Computed values

Formula  System  Theory  Remark  Result
one carbon atom introduced into the amorphous Ti35Si22N43 structure  in one cell, at the highest saddle of the easiest endless path, with nearby atoms Si 1.79, Si 1.94, Ti 1.94 Å away  r²SCAN  a learned potential made the glass  Bader charge of C -2.05 e; rough partial volume of C 8.7 Å³; largest displacement of a host atom (one of Si) 0.93 Å
amorphous HfO2 with 6.7 OH per nm²  surface Hf atom (bonded to 6 O, and to Cl of the adsorbate; 1.4 Å below the adsorbate-free surface's top heavy atom) beside intact adsorbed SiMeCl3, coverage 0.84 per nm²  r²SCAN+rVV10  one small patch, and a learned potential made the glass; at best metastable, as a reacted form is lower; a bond of the surface opens  shortest bond length Hf-O 2.01 Å; longest bond length Hf-O 2.23 Å; bond length Hf-Cl (to the adsorbate) 2.76 Å
amorphous SiO2 with 4.1 OH per nm²  reaction (O)2Zr(NMe2)2* + H2O → (O)2Zr(NMe2)(OH)* + HNMe2 (co-reactant's ligand exchange; following O-H* + Zr(NMe2)4 → O-Zr(NMe2)3* + HNMe2 and then O-H* + O-Zr(NMe2)3* → (O)2Zr(NMe2)2* + HNMe2; the grafted Zr is bonded to two O and one OH of the surface), 1.45 nm² cell  HSE06-D3(BJ)//r²SCAN+rVV10 with a ωB97M-V cluster correction  r2SCAN+rVV10 missed its lab check on barriers; a barrierless path may exist; one patch of a glass that a learned potential made  activation barrier (from the adsorbed state) 0.32 eV; transition-state energy (relative to the separated reactants) -0.45 eV; reverse barrier (from the adsorbed products) 1.26 eV; overall barrier (largest rise from any state to a later one, desorption included) 1.14 eV
hydroxylated β-Ga2O3(010), with 5.8 terminal OH and 5.8 bridging OH per nm²  Cl atom (in Cl5Si2; bonded to Si; accepting an H bond from O) of the adsorbed product of the step O-H* + Si2Cl6 → O-Si(SiCl3)Cl2* + HCl (SiCl3 = trichlorosilyl), coverage 0.73 per nm²  HSE06 ΔSCF on r²SCAN+rVV10 geometries  not checked against measurements; the product may have lower forms  core-level Cl 2p3/2 binding-energy shift (relative to Cl bonded to Si in gaseous Si2Cl6) -3.12 eV
amorphous In-Ga oxide (In:Ga = 1:5)  O atom (bonded to 3 Ga; 3.24 Å from the defect) at an O vacancy holding one H (charge -1; as H on metal; the missing O was bonded to 1 In and 2 Ga; nearest metals Ga at 1.7 Å, In at 1.8 Å, Ga at 2.2 Å, Ga at 3.2 Å and Ga at 3.3 Å)  LAK on r²SCAN geometries  such values missed their lab check; a learned potential made the glass; metals trap two of the electrons, and in HSE06 such forms are almost never as stable as charge +1  quadrupole coupling C_Q of ¹⁷O 4.51 MHz
theta-Al2O3  oxygen monovacancy paired with gallium incorporated on the aluminum sublattice, charge +1, spin 1/2, on the Al site with 4 O at a mean 1.77 Å and the O site with 3 Al at a mean 1.83 Å, about Cs symmetry, nucleus: O with 1 Ga at 1.87 Å and 3 Al at 1.92 to 1.97 Å, 1.87 Å from the atom with the most spin  DD-PBE0 on HSE06 geometries  this charge is never the stable one  isotropic ¹⁷O hyperfine coupling a -21.2 MHz; axial ¹⁷O hyperfine coupling b (A∥ = a + 2b) -6.01 MHz; quadrupole coupling eQVzz/h of ¹⁷O -2.81 MHz; net spin on the atom (in its Voronoi cell) 0.033 electrons
clean (110) surface of molybdenum  band of the umbrella of CH3 bonded to three Mo (mixed with the antisymmetric deformation of CH3 bonded to three Mo; one mode per cell) at the reacting site after the step NMe2* → NMe* + CH3* (earlier: NMe2 is adsorbed alone), in-plane cell area of 1.1 nm²  rev-vdW-DF2  such values missed their lab check in r2SCAN+rVV10; the product may have lower forms  harmonic wavenumber 1218 cm-1
the reaction SiH2I2* → SiHI2* + H* on Si-terminated IrSi(011) (axes b < a < c) precovered with 19.1 Ir per nm²  1.57 nm² cell  harmonic transition-state theory on optB88-vdW//rev-vdW-DF2  the same calculation in rev-vdW-DF2 missed its lab check on clean surfaces' barriers; the saddle has no imaginary mode on a rigid slab; the surface itself rearranges  log10 of the reaction probability per collision from the gas (300 °C) 0.0
AlN(0001) with three F for every four top Al atoms  recoil ejection of Al from the surface, 0 K, 1.00 nm² cell, one trajectory: Al kicked outward along the normal with 18.23 eV, 3 Al-N and 2 Al-F bonds to the surface, 1.69 Å below the topmost atom  r²SCAN molecular dynamics  -  magnetic moment within the Al's atomic spheres (at 4.78 fs) 0.00 μB; magnetic moment within the Al's atomic spheres (at 9.96 fs) 0.00 μB; magnetic moment within the Al's atomic spheres (at 14.83 fs) 0.24 μB; magnetic moment within the Al's atomic spheres (at 21.13 fs) 0.29 μB; magnetic moment within the Al's atomic spheres (at 26.78 fs) 0.11 μB; magnetic moment within the Al's atomic spheres (at 34.02 fs) 0.00 μB
β-Si3N4  iron interstitial defect, uncharged, 2 unpaired electrons per defect, mean over crystal directions  HSE06 (partly with r²SCAN force constants) + T-matrix and Boltzmann transport  the same calculation in r2SCAN missed its lab check; leaves out scattering by the defect's spin or reorientation; may not be converged in the phonon mesh; this method makes the pure crystal's conductivity far too high  lattice thermal conductivity at 300 K (1e17 defects/cm³) 204 W/(m K); lattice thermal conductivity at 300 K (1e18 defects/cm³) 199 W/(m K); lattice thermal conductivity at 300 K (1e19 defects/cm³) 180 W/(m K); lattice thermal conductivity at 300 K (1e20 defects/cm³) 121 W/(m K); lattice thermal conductivity at 300 K (1e21 defects/cm³) 43.1 W/(m K)
a Si dangling bond (backed by three N) with added S near the interface of Si3N4 on the polar faces of GaN  1.0 Å into the amorphous Si3N4 from interface 2, the N face, (000-1), of GaN against Si3N4  HSE06  one site in one model; the site was built around H, so may be tight; a lower structure may be missing; the passivant also bonds to other atoms; not checked against measurements  binding energy (positive if bound) relative to a free S atom (charge -1 before and after) 4.64 eV; binding energy (positive if bound) relative to a free S atom (Fermi level at the CBM of GaN) 4.62 eV
the aqueous equilibrium [Ce(HO2)2(H2O)5]²⁺ ⇌ [Ce(HO2)(O2)(H2O)5]⁺ + H⁺  ligand, in any protonation state: peroxide  r²SCAN-D4/SMD//B3LYP-D4 with 12 explicit outer waters  the same calculation in ωB97M-V/SMD missed its lab check; the method's mean absolute error on like measurements is 2.6 log units  pKa at 25 °C -1.3